Computed values

hydroxylated (101) surface of α-cristobalite SiO$_{2}$, 4.9 OH nm⁻², all single silanols, reaction O-H* + SiMe3(NC4H8) → O-SiMe3* + pyrrolidine (first ligand exchange), surface supercell of 1.63 nm² by ωB97M-V//r²SCAN+rVV10 with a CCSD(T) cluster correction (remark: not checked against measurements; includes a rearrangement after desorption; the by-product is still bonded) -> E$_{des}$ (product) -0.24 eV
H-precovered GaN(000-1), reaction Mg(C5H5)2(g) + H* → MgC5H5* + C5H6(g) (exchange with a surface group; the molecule's C atom bonds to the surface group's H atom, and the rest of the molecule stays on the surface) at a surface N atom, 0.75 ML H coverage, 1.05 nm² surface cell by RPBE//r²SCAN+rVV10 (remark: not checked against measurements; includes a rearrangement after desorption) -> E$_{des}$ (product) -1.34 eV